First-principles data

Crystal	Symmetry	Case	Theory	Remark	Result
Am$_4$As$_3$P	Pm$\bar{3}$m	-	HSE06	-	density of states within about 0.4 eV of the Fermi level 0.346 states/eV per atom; spin polarisation near the Fermi level 87.42 %; largest spin moment on one atom 6.112 μB
ZrPd$_9$Sb$_2$	P4/mmm	neutral vacancy on the Pd sublattice (VPd) (site 1 of 4), 24-atom cell, from the pure elements	PBEsol	-	defect formation energy 2.3 eV
Ta2MoS5Se	Cm	sheet, 2 layers	HSE06+D3(BJ)	-	density of states within about 0.2 eV of the Fermi level 0.473 states/eV per atom
Ag$_2$Te$_2$S	C2/m	-	PBEsol	-	density of states within about 0.2 eV of the Fermi level 0.428 states/eV per atom; shear modulus (Hill average) 9.08 GPa; Young's modulus (Hill average) 25.83 GPa; Poisson's ratio (Hill average) 0.423; longitudinal speed of sound in a polycrystal 3.255 km/s; transverse speed of sound in a polycrystal 1.190 km/s
akimotoite (MgSiO$_3$)	R$\bar{3}$	substitutional Cr impurity at the Mg site (CrMg), 1 in 8	r2SCAN+rVV10	doubtful: the run may have ended in a false, metastable or unconverged electronic or spin state	substitution energy 3.6 eV
TaWSe$_3$Te	P3m1	-	r2SCAN+rVV10	-	density of states within about 0.4 eV of the Fermi level 0.390 states/eV per atom
Mn$_2$Ga$_2$Ge	P$\bar{3}$m1	neutral antisite Ge on the Mn sublattice (GeMn), 30-atom cell	PBEsol+DMFT	-	largest lasting moment of a d shell in the paramagnet 2.332 μB; largest instantaneous moment of a d shell 2.845 μB
(110)-oriented MoCoGe$_4$ surface	Pmc2$_1$	9.5 Å film	HSE06	doubtful: it includes the strain energy of another functional's geometry	surface energy 1.3 J/m²